* beryllium (P63/mmc, #194): PBE0 bulk modulus 125 GPa [expt.: bulk modulus = 116 GPa]
* LaB6 (Pm-3m): revPBE+D3 bulk modulus 181 GPa [expt.: bulk modulus = 164 GPa (CaB6 type)]